DFT results

Compound, Case, Theory, Remark, (+/−) thermodynamic transition level below the conduction band edge [eV]
F on O's site in amorphous InGaZnO4 (cooled at 3 K/ps), "at an O site originally bonded to Zn at 1.98 Å, In at 2.15 Å, In at 2.17 Å, In at 2.19 Å", DD-PBE0, a learned potential made the glass; not checked against measurements; one site in one model, -0.83